{"formula": "Na2MnNpSe4", "sg": "P2/m", "xc": "DFT-r2SCAN", "E_form [eV/atom]": -1.41}
{"formula": "monoclinic KCdInCl4", "sg": "P21/m, monoclinic", "xc": "r²SCAN+rVV10", "E_form [eV/atom]": -1.49}